Computed values

When NaBaP (P-62m) is calculated with r²SCAN+D3(BJ)-ATM, the calculated band gap is 1.2 eV.
When a (111) surface slab of La3Mg (about 12 Å thick) is calculated with DFT-PBEsol, the cell length a is 7.116 angstrom, the mean nearest-neighbour (NN) spacing is 3.431 angstrom and the thickness between the outermost atoms is 8.640 angstrom.